Calculated properties

Within DFT (r2SCAN), WSiC2 (space group #156) is found to have a unit-cell edge length a of 3.107 Å and a unit-cell edge length c of 11.09 Å.

Sb substituting for Si (next to 4 Sn) in Sn2GeSi (space group P3m1) (1 in 8) was studied in DFT (r2SCAN), where its density of states within about 0.4 eV of the Fermi energy equals 0.179 states/eV per atom.

Within DFT (PBEsol), a (1 0 0)-oriented Co3Ag surface (space group #59) (t_film = 4.1 Å) is found to have an electron work function of 4.94 eV.

Zn2Cd2Se2STe (space group #25) was studied in WC (remark: doubtful), where its directionally averaged hole effective mass (harmonic mean) equals 0.463 m₀.